* m-ZrO2(-111) carrying 2.3 terminal OH/nm², 2.3 bridging OH/nm² and 2.3 H2O/nm², reaction O-H* + Hf(NEtMe)4 → O-Hf(NEtMe)3* + HNEtMe (first ligand exchange), slab model with a 1.33 nm² lateral cell: rev-vdW-DF2//r2SCAN+rVV10 (remark: r2SCAN+rVV10 missed its lab check on barriers; a higher saddle may lie on the way; the path ends above the lowest product, and the step's own rise may be far lower; the saddle covers only a later part of the step) overall reaction barrier, maximum energy rise from any state to a subsequent state, including product desorption 0.39 eV